DFT results

Ti2Cr (Cmcm), at 8 GPa by HSE06 (remark: without LO-TO splitting) => highest-frequency Γ mode without LO–TO splitting 334 1/cm
Al2AuBaPt (I4mm, tetragonal) by PBEsol (remark: without LO-TO splitting) => highest-frequency Γ mode without LO–TO splitting 283 1/cm